* α-BeO, Cu_i diffusion, path: the lowest for long-range travel within one plane, charge 0: r2SCAN (remark: not checked against measurements) migration barrier 0.71 eV
* the reaction Co(Me-amd)2* → Co(Me-amd)* + Me-amd* on Si-terminated CoSi2(111) precovered with 5.4 CH3 per nm², 1.49 nm² cell, Me-amd: N,N'-dimethylacetamidinate: harmonic transition-state theory on rev-vdW-DF2 (remark: this method missed its lab check on clean surfaces' barriers; the barrier may be far too high, as the path may not begin at the reactant's lowest pose; the surface itself rearranges; the barrier may be far too high, as the top wasn't joined to the reactant; no saddle, as the path falls straight to the products; may be too fast, as any rise to the separated fragments isn't counted) log10 of the reaction probability per collision from the gas (300 °C, if the layer doesn't block it) 0.0
* ClF3 adsorbed on the hydroxylated (0001) surface of wurtzite ZnO with 5.6 bridging OH per nm², associative (non-dissociative) adsorption at 0.92 nm⁻²: RPBE-D3//r2SCAN+rVV10 (remark: not checked against measurements; partly dissociated, with a bond stretched by over 18%; the slab has an unscreened polarization field; at best metastable, as a reacted form is lower in r2SCAN+rVV10; a bond of the surface opens) adsorption energy (negative if bound) -1.87 eV
* α-Al2O3 (space group #167), substitutional Hf impurity at the Al site paired with a substitutional Cl impurity at the O site, charge +1, spin 1/2, about C1 symmetry, nucleus: O with 3 Al at 1.85 to 2.05 Å and 1 Hf at 2.18 Å, 2.18 Å from the atom with the most spin: HSE06 isotropic ¹⁷O hyperfine coupling a -3.70 MHz, axial ¹⁷O hyperfine coupling b (A∥ = a + 2b) -3.84 MHz, quadrupole coupling eQVzz/h of ¹⁷O 2.27 MHz, field-gradient asymmetry η 0.85, net spin on the atom (in its Voronoi cell) 0.043 electrons, net p spin on the atom (in its PAW sphere) 0.008 electrons
* am-Ga2O3, Ga atom (bonded to 4 O; to 5 O without the defect; 2.33 Å from the defect) at interstitial H (charge +1; as a hydroxyl; nearest metals Ga at 2.3 Å, Ga at 2.3 Å, Ga at 2.5 Å, Ga at 2.5 Å and Ga at 3.1 Å): r2SCAN (remark: such values missed their lab check; a learned potential made the glass; the sign means little, as η is near 1) quadrupole coupling C_Q of ⁷¹Ga -15.6 MHz, field-gradient asymmetry η 0.93
* HfZrO4 (space group Pc), Rh on Hf's site, polar orthorhombic phase, Hf and Zr in alternate (001) planes, charge +1, spin 1, about C1 symmetry, nucleus: Zr with 7 O at 2.06 to 2.28 Å, 3.64 Å from the atom with the most spin: DD-PBE0 on HSE06 geometries net spin on the atom (in its Voronoi cell) 0.005 electrons
* α-cristobalite SiO2(101) with 2.4 OSiMe3 and 2.4 OH per nm², Cl atom (bonded to Mo; one of 3 alike) of intact adsorbed MoCl5, coverage 0.61 per nm²: r2SCAN on r2SCAN+rVV10 geometries (remark: one of several forms of this termination) Bader charge of Cl (ground state) -0.41 e, range of the initial-state Cl 2p3/2 shifts over the like atoms (highest less lowest) 0.15 eV
* Co (space group #225), substrate-free layer, 1.84 nm thick, parallel to the (110) plane, 15-layer slab at 300 K, current in the [001] direction: r2SCAN on rescaled PBEsol geometries (remark: not checked against measurements; a lower magnetic state may have been missed) ballistic conductance per width 27.0 G₀/nm, ballistic conductance per cross-sectional area 1.12 ×10¹⁵ S/m², ratio to the bulk's ballistic conductance per area 0.892, ratio to the bulk's conductivity (at the same constant relaxation time) 0.751, share of the ballistic conductance in the majority spin channel 41 %
* Cd-substituted 4H-SiC (P63mc, 6.25% of Si atoms replaced, dopant density 3.0×10²¹ cm⁻³), charge-neutral periodic doping, hexagonal site bonded to 4 carbon atoms, cell fixed to the undoped r2SCAN lattice, dopant site symmetry 3m, no spin-orbit interaction: r2SCAN (remark: not checked against measurements; another form is close in energy, and other methods may prefer it; the valence band edge is ill-defined) shift on doping of the lowest level into which the valence band edge splits (majority spin) -0.242 eV, spectral weight of the lowest level into which the valence band edge splits (majority spin) 67 %, shift on doping of the second-lowest level into which the valence band edge splits (majority spin) 0.894 eV, spectral weight of the second-lowest level into which the valence band edge splits (majority spin) 21 %
* 3C-SiC (space group F-43m), Pt on Si's site, 3C polytype, charge 0, spin 1, about Cs symmetry, nucleus: Si with 4 C at 1.84 to 1.88 Å, 3.13 Å from the atom with the most spin: HSE06 (remark: the ground state is unsure) net spin on the atom (in its Voronoi cell) 0.025 electrons, net s spin on the atom (in its PAW sphere) -0.001 electrons, net p spin on the atom (in its PAW sphere) -0.002 electrons, net d spin on the atom (in its PAW sphere) 0.011 electrons
* gas-phase ligand exchange Al(CH3CH(CH3)O)(CH3)2 + GeH4 → AlH(CH3)2 + GeH3OCH(CH3)2: ωB97M-V//ωB97X-D3(BJ) (remark: not checked against measurements; the saddle lies below the separated products) activation enthalpy at 298 K (from separated reactants, singlet path) 44.3 kJ/mol
* molybdenum-doped Zn2SnO4 (P4122) with Mo substituting on 6.25% of Sn sites (7.7×10²⁰ cm⁻³), periodic dopants in charge state q = 0, undoped lattice parameters from r2SCAN, w/o SOC: r2SCAN (remark: not checked against measurements) dopant scattering potential for electrons (rms matrix element times cell volume, between states 0.63 Å⁻¹ apart and 1.11 eV from the band edge) 55 eV Å³
* an extra Ca atom in borosilicate glass with four B to 15 Si, charge +2, mean over cells: r2SCAN (remark: the glass is a bond-switching model) Bader charge of Ca (at the start of migration) 1.73 e, net spin moment (at the start of migration) 0.0 μB, distance from Ca to its nearest atom (at the start of migration) 2.40 Å, strain energy of the glass (at the start of migration) 1.49 eV
* luzonite Ga0.75Al0.25As, substitutional Pb impurity at the Al site, ordered phase of the alloy: r2SCAN with HSE06 band edges (remark: this method missed its lab check) highest stable charge 1 e, lowest stable charge 0.00 e
* Sn migration along the coincidence-lattice interface of Cu(111) with Si-terminated 3C-SiC(111), 13:9 coincidence cell, rotation angle 13.9°, SiC strained by -1.4% and -1.4%: RPBE (remark: the same calculation in r2SCAN missed its lab check; an idealized interface) activation energy including any defect formation (along [-101]) 1.52 eV, activation energy including any defect formation (along [1-21]) 1.52 eV, activation energy in the easiest direction minus the bulk's 0.06 eV, activation energy in the easiest direction minus the bulk's, plus the segregation energy -0.26 eV
* gaseous W(C2H4)(CO)5, name: pentacarbonyl(ethylene)tungsten: ωB97M-V//ωB97X-D3(BJ) (remark: not checked against measurements) adiabatic electron affinity (the anion is in loosely held pieces) 0.62 eV, anion vertical detachment energy (the anion is in loosely held pieces) 2.14 eV
* TiSi2 (space group Cmcm), free-standing 1.78 nm thick (001) film, 10 atomic layers, 300 K, current along [1-10]: RPBE on rescaled r2SCAN geometries (remark: not checked against measurements) ballistic conductance per width 3.21 G₀/nm, ballistic conductance per cross-sectional area 0.138 ×10¹⁵ S/m², ratio to the bulk's ballistic conductance per area 0.581, ratio to the bulk's conductivity (at the same constant relaxation time) 0.387
* hydroxylated tetragonal SrTiO3(001), SrO-ended, with 3.3 OH that bridge two Sr and 3.3 lattice OH per nm², etch step *Ti + *OH + HF(g) + NH3(g) → *Ti-F + H2O(g) + NH3(g) (HF turning OH into H2O, with NH3 as the proton's relay, with its F going to Ti), 1.21 nm² cell: ωB97M-V//r2SCAN+rVV10 (remark: not checked against measurements; the surface is metastable, as it has a lower form) co-adsorption energy of both molecules before reaction (negative if bound) -1.36 eV, reaction energy (from the separated reactants to the separated products) 0.15 eV, reaction energy (from the separated reactants to the separated products, at the best site found) -0.31 eV, reaction energy (from the separated reactants to the adsorbed products, before desorption) -1.25 eV
* amorphous Ru36Mo54N10, melt-quenched: r2SCAN on PBEsol geometries (remark: a learned potential made the glass) rough share of the projected density of states at the Fermi level (on Ru) 43 %, rough share of the projected density of states at the Fermi level (on Mo) 56 %, rough share of the projected density of states at the Fermi level (on N) 1 %
* hexagonal La2O3 (space group #164), substitutional Zr impurity at the La site paired with a substitutional Hf impurity at the La site, charge +1, spin 1/2, about Cs symmetry, nucleus: O with 1 Zr at 2.07 Å and 3 La at 2.40 to 2.44 Å, 2.07 Å from the atom with the most spin, mean of 2 alike: DD-PBE0 on HSE06 geometries (remark: this charge is never the stable one; the sign means little, as η is near 1) quadrupole coupling eQVzz/h of ¹⁷O -0.61 MHz
* NbAl3 (space group #139), neutral missing Al atom, chemical-potential range limited by precipitation of the pure elements or by vacancies forming spontaneously, without other compounds as competing phases: PBEsol on r2SCAN geometries (remark: not checked against measurements) formation energy (Nb-rich) 1.73 eV, formation energy (Al-rich) 2.29 eV
* B1 MgO, substitutional Sb impurity at the Mg site, in the q = +1 charge state: PBEsol (partly with r2SCAN force constants) + T-matrix (remark: not checked against measurements; the defect's scattering is probably a little low; a charged defect's resonance can depend on the cell's size) lowest resonant phonon-scattering frequency (sharp or broad, from the scattering phase shifts) 4.1 THz
* bare GaN(10-10), ordered monolayer of the amine C6H7N (R-NH2 → RNH2*, R = phenyl), 2.43 molecules per nm², 2 per cell: rev-vdW-DF2 (remark: not checked against measurements; protons moved, so the layer isn't quite the equation's product) reaction energy per molecule (from the uncoated surface and the gas, negative if favourable) -2.50 eV, reaction energy per area (from the uncoated surface and the gas, negative if favourable) -6.1 eV/nm²
* amorphous InGaZnO_x (In/Ga/Zn molar ratio 1/3/6), Zn atom (bonded to 4 O at 1.84 to 2.24 Å), defect-free, melt-quenched sample 8: r2SCAN with semicore states (remark: such values missed their lab check; a learned potential made the glass) quadrupole coupling C_Q of ⁶⁷Zn -39.1 MHz
* electron attachment to an isolated Mn(SiH3)(CO)4 molecule with dissociation into neutral Mn(CO)4 and the SiH3⁻ anion: B2GP-PLYP-D3(BJ)//ωB97X-D3(BJ) (remark: not checked against measurements; a ground state's spin is unsure; spin-contaminated) thermochemical threshold energy at 0 K 1.78 eV
* a single Cu adatom on two layers of pseudomorphic Co on Rh(111): r2SCAN+rVV10 (remark: not checked against measurements; the search for paths was incomplete; a lower site may have been missed; the adatom is metastable, as it's lower once it enters or rearranges the surface; the added element's arrangement is assumed) hopping diffusion barrier in the easiest direction 0.119 eV, barrier for exchange with a surface atom 0.417 eV
* Ni(111) surface, no adsorbates or surface termination groups, reaction SiMe3(NMe2) → SiMe3* + NMe2* (dissociative adsorption), 0.83 nm² simulation cell: r2SCAN+rVV10 (remark: other bonds change too; the saddle covers only part of the step; the saddle may be that of another motion) Si-N distance at the transition state (a bond that the reaction breaks) 1.85 Å, lower bound on the transition state's imaginary frequency 194 cm-1
* rutile SnO2, substitutional Re impurity at the Sn site, charge +2, spin 1/2, about D2h symmetry, nucleus: O with 3 Sn at 2.06 to 2.07 Å, 3.61 Å from the atom with the most spin, mean of 4 alike: r2SCAN on HSE06 geometries (remark: in a test radical the isotropic part was over 25% off the all-electron value) isotropic ¹⁷O hyperfine coupling a -0.97 MHz, axial ¹⁷O hyperfine coupling b (A∥ = a + 2b) -0.30 MHz
* H-decorated P_Si near the (001) Si–Si3N4 interface, d_int = 1.2 Å (in Si, from interface #1): HSE06 (remark: one site in one model; a metastable level; this method missed its lab check) transition level above valence band of Si (+2/+1) 0.52 eV
* SiH3N(CH3)2 on N(CH3)2-covered, Si-terminated NiSi2(111) (N(CH3)2 coverage 3.5 nm⁻²), periodic surface cell of 1.15 square nanometres: rev-vdW-DF2 C-N bond length within the adsorbate 1.46 Å, N-Si bond length within the adsorbate 1.73 Å, longest Si-H bond length within the adsorbate 1.50 Å
* reaction SiH3N(CH3)2* → N(CH3)2* + SiH3* on Si-terminated IrSi(011) (axes b < a < c) precovered with 2.5 CH2CHCH2 per nm², periodic surface cell of 1.57 square nanometres: harmonic transition-state theory on RPBE//rev-vdW-DF2 (remark: the layer rearranges into a higher form than its reference, and a lower one may exist; it may split as it lands; the path may rise further; only an estimate, as no saddle converged; may be too fast, as any rise to the separated fragments isn't counted; the reactant is unbound in this method, so this means little) log10 of the forward rate constant in s⁻¹ (200 °C) 9.6, log10 of the forward rate constant in s⁻¹ (300 °C) 10.1, log10 of the forward rate constant in s⁻¹ (400 °C) 10.5
* Cl-covered In0.5Ga0.5As(110) at a coverage of 1.4 Cl atoms/nm², starting from the clean surface, reaction 1/2 Cl2(g) → Cl(surface), in-plane supercell area: 1.46 nm2: RPBE//r2SCAN+rVV10 (remark: r2SCAN+rVV10 missed its lab check on metals; a rebuilt layer, which a real surface needn't reach; the alloy is an ordered stand-in) mean reaction energy (from zero up to this coverage) -1.49 eV